Simulation summary

We ran mBJ on ordered Cd$_{0.75}$Hg$_{0.25}$S (Amm2) (biaxially strained by -0.75% in the (010) plane) and found that its median energy of the optical transitions is 6.936 eV.

We ran GGA-PBEsol on Tl$_{6}$WO$_{12}$ (R$\bar{3}$) (shear strain of +2.25% between the [11$\bar{2}$0] and [0001] directions) and found that its median energy of the optical transitions is 3.823 eV, its energy relative to the unstrained cell is 0.964 meV/atom and its shear stress is 1.028 GPa.

When chalcopyrite CuBSe$_{2}$ (biaxially strained by +1% in the (100) plane) is calculated with TASK, the median energy of the optical transitions is 5.990 eV.

When Pb2Cd3SnS6 (P3m1) (on the lattice of Pb2Cd3SnSe6) is calculated with GGA-PBEsol (remark: doubtful: this method may have relaxed the cell to another structure than the given one), the median energy of the optical transitions is 2.842 eV.

We ran GGA-PBEsol on tetragonal strontium stannate (I4/mcm) (uniaxial strain ∥ [110]: -3.6%) and found that its median energy of the optical transitions is 8.477 eV, its energy relative to the unstrained cell is 12.78 meV/atom and its uniaxial stress, positive in tension is -8.534 GPa.

We ran r2SCAN meta-GGA on In$_{3}$GaP$_{3}$As (Cm) and found that its median energy of the optical transitions is 4.291 eV.

We ran DFT-LDA on germanium-III (biaxially strained by +1.5% in the (100) plane) and found that its median energy of the optical transitions is 1.972 eV, its energy relative to the unstrained cell is 3.924 meV/atom and its mean in-plane stress, positive in tension is 2.056 GPa.

When cinnabar mercury telluride is calculated with r2SCAN meta-GGA, the median energy of the optical transitions is 2.986 eV.

When Sc$_{6}$TeO$_{12}$ (R$\bar{3}$) (at 12 GPa) is calculated with TM, the median energy of the optical transitions is 8.530 eV.

We ran G0W0+BSE on BiF3 (Cmcm) and found that its median energy of the optical transitions is 8.307 eV.

We ran SCAN+rVV10 on PbZrSe3 (Pm-3m) and found that its median energy of the optical transitions is 2.178 eV.

When selenium dioxide (Pmc2$_{1}$) (biaxially strained by +0.75% in the (100) plane) is calculated with TASK, the median energy of the optical transitions is 8.246 eV.